First-principles data

rVV10 predicts that O1 Sc1 Ti1 [P4/nmm] has a lowest zone-center optical phonon frequency (negative if imaginary) of 174.3 cm-1.

DFT-LDA predicts that NiMoP2 [P63/mmc] has an enthalpy of formation of -0.70 eV atom⁻¹.

optB86b-vdW gives In3GaP3As [Amm2] a calculated VBM–CBM gap of 0.28 eV.

DD-PBE0 predicts that ordered MgSe₀.₅Te₀.₅ [P4/mmm] (+3.38% shear strain between [100] and [001]) has a calculated VBM–CBM gap of 1.24 eV.

DFT (PBEsol) gives Cr3 N1 [P-6m2] (on the lattice of Co3N) an electronic density of states near the Fermi level (within about 0.2 eV) of 1.250 states/eV per atom and a Fermi velocity averaged over the Fermi surface of 2.224 10⁵ m/s.

rVV10 predicts that S4 Sn1 W1 [Cm] has a cell volume per atom of 21.9 Å³/atom.

DFT-LDA gives Co1 N1 Zn3 [P4/mmm] (-1% uniaxial strain along [001]) an electronic density of states near the Fermi level (within about 0.2 eV) of 0.471 states/eV per atom, a spin polarization near the Fermi level of -0.13 % and a highest spin moment of any atom of 0.332 μ_B.

HSE06 hybrid DFT predicts that H4 Li1 Na3 S4 [P1] (on the lattice of Na3LiH4Se4) has a calculated minimum direct band gap of 4.237 eV.